Calculated properties

compound	space group	system	theory	remark	result
V5Cr4Ni	P4/mmm	(101) surface plane, 8.5 Å film	r2SCAN	-	density of states within about 0.2 eV of the Fermi energy 0.930 states/eV per atom
Pt2Te	P63/mmc	(0001) surface plane, 8.7 Å film	HISS	-	workfunction 5.10 eV
Hf2MoPtSi2	Pmn21	zirconium at the hafnium position (Zr_Hf) (9-fold site), 1 in 8	r2SCAN	-	density of states within about 0.4 eV of the Fermi energy 0.508 states/eV per atom
KSrRhH6	F-43m	-	r2SCAN+D3(BJ)-ATM	-	CBM effective mass 0.59 m_0
Rb2Li2ThO4	C2/m	-	r2SCAN	-	calculated width of the largest electronic gap close to EF 4.281 eV; calculated electronic gap between occupied and empty levels 4.281 eV
ordered Ta0.5Nb2.5Cd2	Cmmm	-	PET-MAD-S 1.6 (machine-learned potential)	-	transverse wave speed cT in a polycrystalline solid 2.099 km/s; Debye temperature from elastic constants 261.1 K
BaCu2Sb2	P4/nmm	-	HSE06	-	density of states within about 0.4 eV of the Fermi energy 0.262 states/eV per atom
Ti3Rh2Pd	P4/mmm	(110) surface, 4.1 Å film	MACE-MPA-0 (machine-learned potential)	-	E_surf 1.81 J m⁻²
CrB-type TiB	-	-	PBEsol	doubtful: it relaxed to a cell whose proportions differ from the given one's by over 8%	density of states within about 0.4 eV of the Fermi energy 0.577 states/eV per atom
Cu2ZnSiS2Se2	C2	nickel at the copper position (Ni_Cu), 1 in 8	HISS	-	calculated electronic gap between occupied and empty levels 2.348 eV; total spin moment per cell 1 Bohr magnetons; largest local spin magnetic moment μ_spin 0.912 Bohr magnetons
ScZrTi2P2	I4mm	-	N12	-	density of states within about 0.2 eV of the Fermi energy 0.774 states/eV per atom
Au5Ga2Ge2	C2/m	cadmium at the gallium position (Cd_Ga), 1 in 6	HISS	-	density of states within about 0.4 eV of the Fermi energy 0.284 states/eV per atom
NbWSe4	Pm	-	HSE06+D3(BJ)	-	calculated E_gap 0.00 eV
YFe2CoC	P4/mmm	-	PBEsol+DMFT	-	largest long-lived d-shell local moment in the paramagnetic state 0.719 Bohr magnetons; max. instantaneous d moment 1.838 Bohr magnetons; quasiparticle mass enhancement 1/Z 1.996
CaCu2Al2	I4/mmm	(100) surface plane, 4.1 Å film	HISS	doubtful: it includes the strain energy of another functional's geometry	E_surf 1.11 J m⁻²
ZrPtIn5	P4/mmm	neutral indium vacancy defect (Vac_In) (11-fold site), 28-atom cell, from the pure elements	PET-OMat-S (machine-learned potential)	-	defect formation enthalpy ΔHf 0.27 eV
BiSbOS2	Cmc21	-	PBEsol	-	calculated E_gap 0.78 eV
NbCoNiAl	F-43m	(110) surface, 6.3 Å film	PBEsol+DMFT	-	largest long-lived d-shell local moment in the paramagnetic state 0.276 Bohr magnetons; max. instantaneous d moment 1.778 Bohr magnetons; quasiparticle mass enhancement 1/Z 1.360
B2 PdAl	Pm-3m	Sn substituting for Pd, 1 in 16	r2SCAN	-	density of states within about 0.4 eV of the Fermi energy 0.271 states/eV per atom
Ba2MgAu3Ge4	P-4m2	silicon at the germanium position (Si_Ge) (site 1 of 3), 1 in 16	HSE06	-	ΔE_sub 0.21 eV
TiGeTe6	C2/m	ultrathin sheet, 2 layers	rev-vdW-DF2	-	direction-averaged hole mass mh (harmonic mean) 0.163 m_0
Ca2VO3	Immm	neutral O vacancy (site 2 of 2), 36-atom cell, from the pure elements	HSE06	doubtful: it includes the strain energy of another functional's geometry	defect formation enthalpy ΔHf 6.34 eV
Hf8C4N3	C2/m	neutral nitrogen-on-carbon antisite (N_C) (site 2 of 3), 30-atom cell	r2SCAN	-	density of states within about 0.4 eV of the Fermi energy 0.215 states/eV per atom
Pd6InSb	P-6m2	neutral antimony-on-palladium antisite (Sb_Pd) (site 2 of 2), 24-atom cell, from the pure elements	MACE-MPA-0 (machine-learned potential)	-	defect formation enthalpy ΔHf 0.17 eV
BaIr2PdGa4	R-3m	neutral gallium vacancy defect (Vac_Ga) (10-fold site), 32-atom cell, from the pure elements	PBEsol	-	defect formation enthalpy ΔHf 1.56 eV
PbCdOCl2	P21/c	(010) surface plane, 18.1 Å film	r2SCAN	-	ionization potential 7.20 eV
PtNi2Si3	R3m	Bi substituting for Si (site 1 of 3), 1 in 12	PET-OMAD-S (machine-learned potential)	-	ΔE_sub 1.56 eV
NbCu2	P63/mmc	-	r2SCAN	-	lattice constant a 4.857 Å; unit-cell parameter c 7.958 Å; ρ 8.988 g/cm^3; average nearest-neighbor distance 2.535 Å; minimum interatomic distance 2.399 Å
BaCaNi	P21/m	-	PET-OMat-S (machine-learned potential)	without LO-TO splitting	highest Γ-point phonon frequency 179 cm^-1
SnPt4S10	C2/m	neutral sulfur vacancy defect (Vac_S) (site 1 of 5), 30-atom cell	rVV10	-	calculated electronic gap between occupied and empty levels 0.114 eV
In8PAs3Sb4	Pmm2	magnesium at the indium position (Mg_In) (site 8 of 8), 1 in 16	GAM	doubtful: it includes the strain energy of another functional's geometry	ΔE_sub 0.69 eV
Au6Ag2Zn3	C2/m	mercury at the silver position (Hg_Ag), 1 in 6	HSE06	-	density of states within about 0.4 eV of the Fermi energy 0.213 states/eV per atom